First-principles data

GGA-PBEsol run on monoclinic ordered Ge3.5Si1.5C2 (space group #8), neutral point defect V(Ge) (site 5 of 7), periodic cell with 42 atoms finished: density of states within about 0.4 eV of the Fermi level = 0.194 states/eV per atom